Relaxed structures from a DFT study of these cases:
- a C dangling bond (backed by three Si) with added O near the interface of SiO2 on the polar faces of 4H-SiC
- a C dangling bond (backed by three Si) near the interface of SiO2 on the polar faces of 4H-SiC

They can include metastable forms and reference structures, such as a clean host or a free molecule. Learned potentials proposed many of the starting structures, and made any amorphous part.

A periodic cell (C91H7O64Si120, net moment 1 μB), relaxed in HSE06:
282
Lattice="11.0972 0 0 -0.4268 11.089 0 -0.8096 0.6209 25.9901" pbc="T T T"
C 4.061 4.647 0.505
C 3.18 7.635 0.616
C 7.969 1.067 0.739
C 4.941 1.646 0.663
C 0.973 5.326 0.731
C 6.167 6.876 0.711
C 8.272 9.051 0.704
C 10.854 0.122 0.783
C 1.888 2.396 0.774
C 10.014 3.076 0.808
C 7.038 3.909 0.793
C 9.185 6.081 0.811
C 0.187 8.329 0.786
C 5.307 9.834 0.794
C 2.321 10.574 0.769
Si 3.632 2.911 1.24
Si 2.76 5.869 1.173
Si 5.739 5.145 1.298
Si 4.885 8.099 1.333
Si 7.034 10.347 1.277
Si 1.461 0.672 1.394
Si 6.602 2.192 1.363
Si 0.609 3.595 1.399
Si 8.737 4.333 1.419
Si 7.858 7.34 1.354
Si 1.939 8.828 1.367
Si 9.944 9.526 1.417
Si 4.038 11.058 1.373
Si 9.636 1.383 1.509
Si -0.237 6.566 1.47
C 2.754 5.858 3.128
C 6.598 2.166 3.247
C 3.624 2.912 3.169
C 5.73 5.126 3.2
C 7.881 7.335 3.238
C 4.881 8.085 3.22
C 1.912 8.819 3.249
C 7.038 10.328 3.198
C 1.472 0.682 3.272
C 9.605 1.404 3.344
C 0.622 3.624 3.275
C 8.737 4.37 3.284
C -0.22 6.592 3.307
C 10 9.539 3.286
C 4.038 11.05 3.251
Si 5.312 3.401 3.849
Si 2.347 4.14 3.827
Si 4.452 6.355 3.827
Si 6.594 8.586 3.839
Si 6.174 0.443 3.868
Si 3.189 1.193 3.864
Si 0.214 1.909 3.93
Si 8.3 2.645 3.903
Si 10.447 4.852 3.907
Si 7.438 5.61 3.862
Si 1.507 7.086 3.86
Si 9.578 7.822 3.903
Si 3.615 9.321 3.876
Si 0.624 10.042 3.891
Si 8.724 10.77 3.915
C 5.316 3.392 5.748
C 2.348 4.137 5.737
C 4.456 6.355 5.73
C 6.593 8.578 5.738
C 6.173 0.428 5.759
C 3.188 1.185 5.765
C 0.204 1.909 5.802
C 8.299 2.643 5.779
C 10.447 4.861 5.779
C 7.444 5.609 5.751
C 1.497 7.084 5.752
C 9.587 7.819 5.78
C 3.613 9.316 5.767
C 0.625 10.041 5.782
C 8.725 10.768 5.79
Si 1.486 0.68 6.409
Si 9.581 1.407 6.394
Si 6.587 2.148 6.383
Si 3.617 2.904 6.391
Si 0.645 3.64 6.386
Si 8.729 4.373 6.378
Si 5.731 5.123 6.364
Si 2.767 5.855 6.387
Si -0.212 6.59 6.378
Si 7.866 7.34 6.368
Si 4.889 8.078 6.375
Si 1.912 8.809 6.395
Si 10.013 9.544 6.406
Si 7.016 10.289 6.402
Si 4.04 11.038 6.396
C 5.729 5.122 8.245
C -0.208 6.593 8.25
C 7.864 7.343 8.241
C 1.483 0.68 8.296
C 9.58 1.401 8.262
C 6.583 2.136 8.263
C 3.617 2.896 8.287
C 0.649 3.639 8.261
C 8.734 4.368 8.253
C 2.763 5.852 8.282
C 4.89 8.074 8.268
C 1.911 8.807 8.282
C 10.014 9.546 8.286
C 7.016 10.29 8.291
C 4.038 11.031 8.29
Si 6.994 3.868 8.838
Si 9.166 6.125 8.827
Si 7.877 0.928 8.92
Si 4.885 1.662 8.944
Si 1.914 2.411 8.928
Si 10.044 3.116 8.852
Si 4.037 4.618 8.92
Si 1.057 5.356 8.914
Si 6.167 6.841 8.892
Si 3.192 7.575 8.919
Si 0.201 8.311 8.905
Si 8.299 9.056 8.907
Si 5.311 9.794 8.926
Si 2.335 10.533 8.919
Si -0.661 11.277 8.912
C 10.055 3.1 10.71
C 6.985 3.855 10.686
C 9.165 6.128 10.673
C 7.88 0.93 10.827
C 1.911 2.417 10.83
C 4.041 4.616 10.824
C 1.055 5.349 10.82
C 6.168 6.837 10.785
C 3.196 7.575 10.821
C 0.197 8.302 10.792
C 8.298 9.052 10.798
C 5.311 9.791 10.827
C 2.33 10.531 10.804
C -0.666 11.282 10.8
C 4.882 1.657 10.869
Si 8.735 4.361 11.093
Si 1.474 0.683 11.409
Si 5.774 5.1 11.39
Si -0.255 6.567 11.397
Si 7.885 7.305 11.388
Si 1.9 8.806 11.419
Si 10.016 9.549 11.396
Si 7.023 10.286 11.442
Si 9.589 1.432 11.457
Si 6.608 2.171 11.453
Si 3.603 2.908 11.502
Si 0.606 3.628 11.458
Si 2.767 5.85 11.454
Si 4.904 8.067 11.466
Si 4.024 11.005 11.482
C 8.741 4.341 12.815
C 1.477 0.682 13.263
C 5.82 5.085 13.267
C -0.283 6.535 13.295
C 7.903 7.272 13.28
C 1.88 8.8 13.291
C 10.018 9.561 13.263
C 7.022 10.283 13.328
C 9.584 1.455 13.432
C 6.622 2.181 13.383
C 0.564 3.629 13.406
C 2.786 5.863 13.356
C 4.921 8.058 13.404
C 4.021 10.983 13.403
C 3.584 2.926 13.46
Si 10.195 4.795 13.843
Si 7.641 5.439 13.791
Si 9.598 7.817 13.843
Si 8.358 2.885 13.875
Si 4.557 6.301 13.921
Si 1.423 7.075 13.893
Si 0.62 10.049 13.88
Si 8.731 10.775 13.933
Si 6.171 0.431 13.965
Si 3.162 1.151 13.961
Si 0.226 1.876 13.992
Si 5.35 3.418 13.96
Si 2.246 4.2 14.038
Si 6.667 8.528 13.959
Si 3.557 9.217 14.034
C 8.722 4.41 15.132
H 1.263 7.147 15.34
O 4.793 6.162 15.549
O 9.543 7.941 15.472
O 0.67 10.215 15.523
O 6.066 0.434 15.579
O 2.951 1.03 15.589
O 5.512 3.631 15.589
O 6.994 8.557 15.587
O 3.328 8.933 15.649
O 8.737 10.506 15.562
O 0.427 1.658 15.65
O 1.985 4.486 15.65
Si 8.489 8.995 16.127
Si 1.527 0.543 16.215
H 8.705 4.45 16.217
Si 5.178 4.913 16.518
Si 6.215 0.734 17.144
H 10.388 1.759 17.084
Si 2.389 5.131 17.089
O 2.435 6.745 17.084
Si 3.072 8.239 17.109
O 7.444 1.759 17.327
O 3.869 4.567 17.395
O 4.879 1.446 17.733
O 6.258 5.273 17.656
O 8.747 8.921 17.693
O 4.527 8.177 17.796
O 1.216 11.485 17.813
O 10.01 1.531 17.942
O 6.06 10.391 17.86
O 2.074 9.091 18.053
O 1.493 4.576 18.313
Si 8.601 2.136 18.389
O 8.699 3.757 18.515
Si 5.569 9.059 18.643
O 8.93 6.452 18.715
Si 8.383 7.963 18.939
Si 1.466 10.309 18.928
O 6.773 8.063 19.05
Si 4.532 2.202 19.127
O 2.967 2.578 19.239
Si 5.858 5.025 19.248
O 5.452 3.475 19.403
Si 8.676 5.047 19.494
Si 1.867 3.682 19.628
O 0.057 10.004 19.64
H 4.812 5.927 19.721
O 8.173 1.43 19.78
O 4.852 9.55 19.988
O 7.199 5.205 20.136
O 0.507 2.986 20.163
O 2.497 10.647 20.151
O 4.941 1.155 20.275
O 9.056 8.558 20.264
O 9.759 4.814 20.661
Si 4.042 10.758 20.663
Si -0.998 9.657 20.814
O 2.439 4.606 20.855
Si 8.67 1.123 21.281
Si -0.524 3.56 21.289
O 9.241 10.935 21.308
O 9.544 2.413 21.74
O 1.031 6.628 21.71
O -0.201 8.986 22.052
O 7.339 0.9 22.2
Si 1.654 5.198 22.15
O 4.495 10.679 22.215
O 0.422 4.164 22.476
Si 0.241 7.604 22.74
Si 5.609 11.512 23.061
O 10.008 6.788 23.224
O 2.548 5.433 23.479
O 5.226 1.568 23.834
O 1.321 7.834 23.918
O 8.855 4.469 24.103
O 4.186 3.714 24.27
O 5.063 6.034 24.312
O 3.997 8.273 24.299
O 6.722 8.255 24.308
O 2.352 10.131 24.335
O 8.645 10.506 24.311
O 6.119 10.631 24.303
O -0.002 11.31 24.341
O 2.64 1.604 24.394
O 9.789 2.084 24.363
Si 9.596 5.89 24.487
Si 3.689 5.181 24.601
Si 2.47 8.579 24.745
Si 4.099 2.212 24.765
Si 5.346 7.545 24.831
Si 7.323 9.707 24.834
Si 1.493 11.344 24.913
Si 9.631 11.667 24.901
Si 8.802 3.153 25.068
O -0.097 5.694 25.321
O 7.454 2.166 25.355
O 8.49 6.676 25.375
O -0.71 8.76 25.469
H 0.993 3.024 25.67
H 6.267 4.517 25.689
H 4.47 10.465 25.691

A periodic cell (C91H7O64Si120, net moment 1 μB), relaxed in HSE06:
282
Lattice="11.0972 0 0 -0.4268 11.089 0 -0.8096 0.6209 25.9901" pbc="T T T"
C 4.062 4.639 0.508
C 3.174 7.628 0.63
C 7.966 1.051 0.745
C 4.943 1.644 0.663
C 0.98 5.268 0.716
C 6.159 6.866 0.716
C 8.274 9.04 0.725
C 10.852 0.144 0.797
C 1.892 2.381 0.775
C 10.005 3.063 0.794
C 7.027 3.89 0.799
C 9.137 6.025 0.805
C 5.31 9.825 0.799
C 2.346 10.59 0.784
C 0.218 8.456 0.879
Si 3.632 2.905 1.243
Si 2.75 5.853 1.17
Si 5.735 5.133 1.304
Si -0.255 6.521 1.331
Si 4.884 8.091 1.342
Si 7.034 10.336 1.291
Si 1.468 0.672 1.405
Si 6.599 2.181 1.367
Si 0.605 3.567 1.395
Si 8.721 4.305 1.429
Si 7.856 7.321 1.356
Si 1.97 8.858 1.379
Si 9.934 9.567 1.438
Si 4.053 11.063 1.384
Si 9.629 1.388 1.515
C 2.751 5.85 3.121
C 3.623 2.907 3.171
C 5.727 5.119 3.204
C -0.226 6.594 3.229
C 7.878 7.326 3.237
C 4.88 8.081 3.225
C 7.036 10.323 3.208
C 1.473 0.681 3.279
C 9.601 1.401 3.35
C 6.597 2.158 3.253
C 0.619 3.615 3.27
C 8.731 4.354 3.29
C 1.919 8.826 3.255
C 9.995 9.548 3.299
C 4.042 11.048 3.26
Si 2.342 4.135 3.823
Si 4.447 6.35 3.827
Si 1.494 7.082 3.831
Si 6.595 8.579 3.842
Si 6.174 0.439 3.878
Si 3.19 1.19 3.87
Si 0.21 1.906 3.935
Si 8.297 2.638 3.913
Si 5.311 3.395 3.852
Si 10.445 4.856 3.88
Si 7.437 5.602 3.862
Si 9.583 7.814 3.88
Si 3.619 9.32 3.885
Si 0.624 10.043 3.897
Si 8.72 10.77 3.926
C 2.346 4.133 5.733
C 4.453 6.352 5.73
C 1.49 7.081 5.733
C 6.593 8.574 5.74
C 6.172 0.425 5.766
C 3.187 1.182 5.769
C 0.201 1.906 5.805
C 8.297 2.638 5.786
C 5.314 3.389 5.75
C 10.446 4.864 5.762
C 7.441 5.605 5.751
C 9.589 7.813 5.765
C 3.613 9.313 5.772
C 0.625 10.04 5.785
C 8.722 10.766 5.798
Si 1.484 0.678 6.412
Si 9.58 1.405 6.399
Si 6.586 2.146 6.388
Si 3.615 2.902 6.392
Si 0.642 3.64 6.38
Si 8.73 4.372 6.373
Si 5.729 5.12 6.364
Si 2.761 5.853 6.379
Si -0.213 6.588 6.369
Si 7.868 7.336 6.363
Si 4.888 8.074 6.377
Si 1.91 8.804 6.39
Si 10.012 9.539 6.403
Si 7.015 10.285 6.407
Si 4.039 11.036 6.401
C 8.735 4.367 8.25
C 5.728 5.121 8.245
C -0.209 6.591 8.244
C 7.865 7.342 8.238
C 1.481 0.679 8.298
C 9.579 1.399 8.266
C 6.581 2.135 8.267
C 3.615 2.895 8.288
C 0.646 3.638 8.257
C 2.76 5.851 8.277
C 4.889 8.072 8.269
C 1.909 8.803 8.279
C 10.013 9.543 8.285
C 7.015 10.288 8.294
C 4.036 11.03 8.293
Si 6.994 3.867 8.837
Si 9.166 6.124 8.825
Si 7.875 0.926 8.923
Si 4.883 1.661 8.946
Si 1.911 2.411 8.927
Si 10.043 3.115 8.852
Si 4.035 4.618 8.918
Si 1.055 5.355 8.911
Si 6.167 6.84 8.89
Si 3.191 7.573 8.917
Si 0.2 8.308 8.902
Si 8.299 9.054 8.907
Si 5.31 9.792 8.928
Si 2.333 10.53 8.919
Si -0.662 11.274 8.913
C 10.055 3.1 10.71
C 6.985 3.855 10.685
C 9.165 6.128 10.671
C 7.879 0.93 10.829
C 1.909 2.417 10.83
C 4.04 4.616 10.823
C 1.054 5.349 10.818
C 6.168 6.837 10.785
C 3.195 7.574 10.821
C 0.196 8.301 10.79
C 8.297 9.052 10.798
C 5.31 9.791 10.829
C 2.329 10.53 10.805
C -0.667 11.281 10.801
C 4.881 1.657 10.871
Si 8.734 4.361 11.092
Si 1.473 0.682 11.409
Si 5.773 5.099 11.388
Si -0.255 6.567 11.396
Si 7.884 7.305 11.388
Si 1.899 8.805 11.419
Si 10.015 9.548 11.396
Si 7.021 10.286 11.443
Si 9.589 1.432 11.457
Si 6.607 2.171 11.453
Si 3.602 2.908 11.502
Si 0.605 3.628 11.458
Si 2.766 5.85 11.454
Si 4.903 8.066 11.466
Si 4.023 11.004 11.484
C 8.74 4.342 12.815
C 1.477 0.682 13.265
C 5.819 5.085 13.267
C -0.283 6.535 13.294
C 7.902 7.272 13.28
C 1.879 8.8 13.292
C 10.018 9.562 13.263
C 7.021 10.284 13.329
C 9.584 1.456 13.431
C 6.622 2.182 13.383
C 0.564 3.63 13.408
C 2.786 5.863 13.356
C 4.92 8.059 13.405
C 4.02 10.984 13.405
C 3.583 2.926 13.462
Si 10.195 4.796 13.843
Si 7.64 5.44 13.79
Si 9.598 7.817 13.842
Si 8.357 2.886 13.874
Si 4.556 6.301 13.921
Si 1.422 7.075 13.892
Si 0.619 10.05 13.882
Si 8.73 10.777 13.931
Si 6.17 0.434 13.967
Si 3.161 1.151 13.964
Si 0.226 1.877 13.994
Si 5.35 3.419 13.96
Si 2.246 4.201 14.04
Si 6.666 8.529 13.959
Si 3.556 9.218 14.035
C 8.721 4.411 15.131
H 1.262 7.145 15.339
O 4.794 6.163 15.548
O 9.542 7.943 15.472
O 0.67 10.216 15.526
O 6.062 0.446 15.582
O 2.949 1.03 15.593
O 5.512 3.633 15.589
O 6.995 8.559 15.588
O 8.737 10.509 15.56
O 0.427 1.658 15.653
O 1.988 4.489 15.653
O 3.325 8.938 15.651
Si 8.49 8.998 16.125
Si 1.526 0.543 16.22
H 8.704 4.451 16.216
Si 5.181 4.916 16.517
Si 6.214 0.746 17.148
H 10.39 1.764 17.09
Si 2.394 5.136 17.091
O 2.438 6.75 17.085
Si 3.072 8.245 17.111
O 7.443 1.772 17.331
O 3.873 4.571 17.398
O 4.879 1.454 17.746
O 6.263 5.277 17.654
O 8.752 8.931 17.691
O 4.526 8.187 17.798
O 1.215 11.486 17.82
O 10.009 1.538 17.946
O 6.063 10.401 17.859
O 2.073 9.094 18.06
O 1.5 4.588 18.319
Si 8.601 2.146 18.392
O 8.707 3.767 18.52
Si 5.573 9.067 18.64
O 8.939 6.464 18.714
Si 8.386 7.973 18.935
Si 1.471 10.313 18.939
O 6.775 8.068 19.041
Si 4.54 2.214 19.14
Si 5.867 5.034 19.247
O 2.98 2.603 19.266
O 5.469 3.482 19.408
Si 8.685 5.061 19.496
Si 1.875 3.708 19.642
H 4.818 5.933 19.719
O 0.068 10.008 19.666
O 8.171 1.441 19.783
O 4.864 9.559 19.99
O 7.207 5.221 20.135
O 0.518 3.005 20.175
O 2.509 10.653 20.156
O 4.948 1.165 20.289
O 9.049 8.575 20.262
O 9.769 4.834 20.663
Si 4.055 10.764 20.67
Si 10.091 9.666 20.824
O 2.429 4.651 20.866
Si 8.674 1.142 21.282
Si -0.517 3.579 21.295
O 9.24 10.951 21.315
O 9.55 2.431 21.735
O 1.013 6.66 21.764
O -0.245 8.991 22.082
O 7.349 0.923 22.209
Si 1.648 5.226 22.172
O 4.516 10.678 22.221
O 0.424 4.18 22.487
Si 0.191 7.614 22.785
Si 5.627 11.515 23.07
O 9.962 6.792 23.266
O 2.545 5.471 23.498
O 5.23 1.553 23.855
O 8.888 4.385 24.041
O 1.228 7.895 23.995
O 4.152 3.702 24.249
O 9.777 2.01 24.348
O 5.076 6.005 24.322
O 3.973 8.217 24.296
O 6.716 8.238 24.329
O 6.171 10.633 24.297
O 2.635 1.596 24.39
O 2.397 10.129 24.362
O 8.719 10.386 24.372
O 0.015 11.235 24.384
Si 9.563 5.822 24.488
Si 3.688 5.174 24.608
Si 4.093 2.206 24.767
Si 5.34 7.518 24.841
Si 2.463 8.57 24.764
Si 7.332 9.677 24.857
Si 1.517 11.332 24.931
Si 9.646 11.619 24.926
Si 8.807 3.106 25.051
O -0.12 5.614 25.31
O 7.453 2.136 25.358
O 8.356 6.466 25.373
H 0.997 3.006 25.671
H 6.266 4.502 25.696
H 4.474 10.462 25.697
O -0.84 8.192 25.879

A periodic cell (C91H7O64Si120, charge -1), relaxed in HSE06:
282
Lattice="11.0972 0 0 -0.4268 11.089 0 -0.8096 0.6209 25.9901" pbc="T T T"
C 4.07 4.652 0.509
C 3.182 7.646 0.628
C 7.973 1.068 0.747
C 4.95 1.655 0.67
C 0.98 5.308 0.722
C 6.167 6.882 0.722
C 8.288 9.057 0.727
C 10.854 0.156 0.801
C 1.892 2.402 0.784
C 10.01 3.084 0.805
C 7.04 3.908 0.813
C 9.152 6.054 0.826
C 5.319 9.839 0.804
C 2.348 10.598 0.784
C 0.202 8.379 0.896
Si 3.634 2.918 1.244
Si 2.745 5.873 1.162
Si 5.744 5.148 1.305
Si -0.225 6.656 1.286
Si 4.883 8.104 1.34
Si 1.916 8.851 1.35
Si 7.049 10.346 1.287
Si 1.47 0.683 1.4
Si 6.609 2.196 1.369
Si 0.608 3.607 1.398
Si 8.74 4.338 1.442
Si 7.872 7.336 1.357
Si 9.987 9.543 1.416
Si 4.051 11.068 1.381
Si 9.64 1.4 1.514
C 2.752 5.856 3.122
C 3.626 2.913 3.175
C 5.729 5.126 3.209
C 7.881 7.332 3.243
C 4.882 8.087 3.227
C 1.912 8.824 3.246
C 7.041 10.327 3.21
C 1.476 0.683 3.281
C 6.598 2.161 3.257
C 0.621 3.618 3.28
C 8.732 4.353 3.306
C -0.236 6.559 3.257
C 10.003 9.545 3.295
C 4.043 11.051 3.261
C 9.604 1.403 3.353
Si 5.314 3.401 3.849
Si 2.341 4.142 3.819
Si 4.444 6.355 3.822
Si 1.47 7.076 3.819
Si 6.6 8.582 3.838
Si 6.176 0.44 3.873
Si 3.19 1.193 3.865
Si 0.215 1.909 3.93
Si 8.3 2.641 3.912
Si 10.448 4.864 3.892
Si 7.443 5.607 3.861
Si 9.602 7.8 3.873
Si 3.608 9.318 3.872
Si 0.625 10.039 3.888
Si 8.732 10.765 3.915
C 2.346 4.135 5.738
C 4.454 6.354 5.732
C 1.493 7.082 5.738
C 6.593 8.576 5.742
C 6.173 0.426 5.767
C 3.188 1.184 5.77
C 0.204 1.905 5.808
C 8.297 2.637 5.792
C 5.316 3.391 5.753
C 10.445 4.854 5.782
C 7.443 5.607 5.757
C 9.589 7.815 5.771
C 3.612 9.314 5.769
C 0.627 10.04 5.786
C 8.725 10.766 5.796
Si 1.485 0.677 6.406
Si 9.582 1.403 6.394
Si 6.587 2.146 6.384
Si 3.615 2.905 6.387
Si 0.642 3.639 6.381
Si 8.732 4.37 6.374
Si 5.731 5.123 6.36
Si 2.761 5.857 6.374
Si -0.213 6.586 6.362
Si 7.871 7.338 6.359
Si 4.888 8.076 6.369
Si 1.909 8.802 6.383
Si 10.014 9.537 6.396
Si 7.018 10.286 6.4
Si 4.039 11.035 6.393
C 5.728 5.122 8.247
C -0.208 6.591 8.247
C 7.865 7.342 8.241
C 1.483 0.679 8.299
C 9.58 1.399 8.268
C 6.582 2.135 8.269
C 3.616 2.895 8.29
C 0.649 3.636 8.264
C 8.733 4.366 8.258
C 2.761 5.851 8.28
C 4.89 8.073 8.269
C 1.91 8.804 8.281
C 10.015 9.543 8.287
C 7.016 10.289 8.295
C 4.037 11.03 8.293
Si 6.993 3.867 8.836
Si 9.167 6.125 8.822
Si 7.877 0.927 8.918
Si 4.884 1.661 8.942
Si 1.913 2.41 8.925
Si 10.044 3.115 8.85
Si 4.035 4.618 8.915
Si 1.055 5.356 8.908
Si 6.168 6.841 8.887
Si 3.191 7.574 8.913
Si 0.201 8.308 8.899
Si 8.3 9.054 8.903
Si 5.311 9.792 8.923
Si 2.334 10.529 8.915
Si -0.661 11.273 8.909
C 10.056 3.1 10.713
C 6.984 3.855 10.688
C 9.165 6.128 10.673
C 7.88 0.93 10.83
C 1.911 2.416 10.833
C 4.04 4.616 10.825
C 1.055 5.349 10.82
C 6.168 6.837 10.786
C 3.196 7.574 10.822
C 0.197 8.302 10.792
C 8.298 9.052 10.8
C 5.311 9.791 10.829
C 2.33 10.53 10.806
C -0.666 11.281 10.803
C 4.881 1.657 10.873
Si 8.735 4.361 11.09
Si 1.474 0.682 11.408
Si 5.773 5.1 11.386
Si -0.255 6.567 11.393
Si 7.885 7.305 11.385
Si 1.899 8.805 11.417
Si 10.016 9.548 11.394
Si 7.022 10.286 11.44
Si 9.59 1.432 11.454
Si 6.607 2.171 11.451
Si 3.603 2.908 11.5
Si 0.606 3.628 11.455
Si 2.767 5.85 11.451
Si 4.903 8.066 11.462
Si 4.023 11.004 11.481
C 8.741 4.342 12.814
C 1.478 0.682 13.266
C 5.819 5.086 13.268
C -0.283 6.535 13.295
C 7.903 7.272 13.28
C 1.88 8.8 13.293
C 10.018 9.561 13.264
C 7.022 10.284 13.33
C 9.584 1.456 13.433
C 6.622 2.182 13.384
C 0.565 3.629 13.41
C 2.786 5.863 13.357
C 4.921 8.059 13.406
C 4.021 10.984 13.406
C 3.583 2.926 13.464
Si 10.195 4.796 13.842
Si 7.64 5.44 13.789
Si 9.598 7.816 13.841
Si 8.358 2.886 13.873
Si 4.557 6.302 13.919
Si 1.423 7.075 13.891
Si 0.619 10.049 13.882
Si 8.731 10.776 13.931
Si 6.171 0.434 13.967
Si 3.161 1.151 13.964
Si 0.226 1.876 13.993
Si 5.35 3.419 13.959
Si 2.247 4.201 14.038
Si 6.666 8.529 13.958
Si 3.557 9.218 14.034
C 8.722 4.411 15.131
H 1.263 7.146 15.339
O 4.794 6.165 15.548
O 9.542 7.941 15.472
O 0.67 10.214 15.526
O 6.065 0.446 15.583
O 2.949 1.028 15.594
O 5.513 3.634 15.59
O 6.995 8.558 15.588
O 8.738 10.507 15.561
O 0.427 1.657 15.654
O 1.988 4.49 15.653
O 3.327 8.94 15.652
Si 8.49 8.996 16.125
Si 1.526 0.541 16.221
H 8.704 4.451 16.216
Si 5.181 4.917 16.517
Si 6.213 0.748 17.149
H 10.385 1.766 17.086
Si 2.394 5.137 17.09
O 2.44 6.752 17.085
Si 3.075 8.247 17.112
O 7.441 1.772 17.335
O 3.873 4.573 17.397
O 4.876 1.458 17.74
O 6.263 5.279 17.654
O 8.752 8.926 17.691
O 4.53 8.187 17.798
O 1.214 11.482 17.821
O 10.007 1.538 17.943
O 6.059 10.403 17.861
O 2.077 9.094 18.062
O 1.497 4.589 18.316
Si 8.6 2.145 18.398
O 8.704 3.766 18.523
Si 5.572 9.069 18.645
O 8.936 6.461 18.717
Si 8.388 7.972 18.941
Si 1.471 10.312 18.945
O 6.777 8.072 19.044
Si 4.535 2.215 19.137
Si 5.866 5.034 19.248
O 2.976 2.607 19.261
O 5.466 3.482 19.403
Si 8.686 5.058 19.503
Si 1.87 3.712 19.645
H 4.817 5.933 19.718
O 0.069 10.001 19.668
O 8.173 1.437 19.786
O 4.859 9.56 19.991
O 7.205 5.219 20.136
O 0.514 3.007 20.17
O 2.51 10.656 20.158
O 4.947 1.165 20.28
O 9.055 8.571 20.264
O 9.769 4.829 20.666
Si 4.056 10.767 20.678
Si -0.999 9.659 20.838
O 2.427 4.657 20.86
Si 8.675 1.136 21.29
Si -0.515 3.576 21.304
O 9.242 10.946 21.308
O 9.552 2.425 21.731
O 0.999 6.652 21.768
O -0.235 8.987 22.088
O 7.346 0.919 22.205
Si 1.649 5.228 22.179
O 4.52 10.684 22.223
O 0.436 4.167 22.486
Si 0.195 7.613 22.812
Si 5.632 11.512 23.086
O 9.964 6.791 23.27
O 2.56 5.459 23.491
O 5.235 1.556 23.858
O 8.907 4.404 24.041
O 1.285 7.881 23.969
O 4.178 3.712 24.255
O 5.077 6.027 24.32
O 6.737 8.243 24.331
O 3.998 8.254 24.301
O 6.174 10.624 24.301
O 2.647 1.608 24.39
O 9.785 2.036 24.355
O 2.391 10.142 24.355
O 8.711 10.434 24.354
O 0.02 11.272 24.373
Si 9.566 5.851 24.519
Si 3.7 5.182 24.616
Si 4.103 2.217 24.777
Si 5.355 7.536 24.849
Si 2.48 8.586 24.77
Si 7.357 9.683 24.866
Si 1.518 11.347 24.937
Si 9.653 11.641 24.934
Si 8.818 3.134 25.06
O -0.111 5.602 25.317
O 7.46 2.158 25.36
O 8.32 6.42 25.397
H 0.996 3.029 25.68
H 6.286 4.521 25.71
O -0.883 8.194 25.722
H 4.48 10.471 25.702
